DFT results

Calculations on Kurrol's salt (NaPO<sub>3</sub>) in #14 with DD-r2SCANH yield a theoretical E<sub>gap</sub> of 9.98 eV.